{"formula": "silicon monotelluride", "sg": "Cmc2₁", "xc": "r2SCAN and r2SCAN+rVV10", "electronic permittivity": 10.7, "ionic permittivity": 2.32, "refractive index": 3.27, "birefringence": 0.464, "reflectance below the gap": 0.282, "electronic polarisability [Å³ per formula unit]": 10.4}
{"formula": "Ag2VO2(AsO4)", "sg": "P-1", "xc": "r²SCAN", "electronic permittivity": 4.76, "ionic permittivity": 12.0, "refractive index": 2.18, "birefringence": 0.176, "reflectance below the gap": 0.138, "electronic polarisability [Å³ per formula unit]": 17.3}
{"formula": "Ca₂TeF₂", "sg": "I4/mmm", "xc": "r²SCAN", "electronic permittivity": 4.57, "ionic permittivity": 9.41, "refractive index": 2.14, "birefringence": 0.333, "reflectance below the gap": 0.131, "electronic polarisability [Å³ per formula unit]": 12.6}
{"formula": "tritin octafluoride", "sg": "P2₁/c", "xc": "r2SCAN and r2SCAN+rVV10", "electronic permittivity": 2.96, "ionic permittivity": 12.3, "refractive index": 1.72, "birefringence": 0.075, "reflectance below the gap": 0.070, "electronic polarisability [Å³ per formula unit]": 15.5}